Computed values

V_O in a-In-Ga-Zn-O (In:Ga:Zn = 2:1:2), E$_{F}$ = E$_{CBM}$, μ = ½E(O$_{2}$) by hybrid DFT (HSE06) (remark: a learned potential made the glass; not checked against measurements) → standard deviation of the defect formation energy across sites (q = +2) 0.58 eV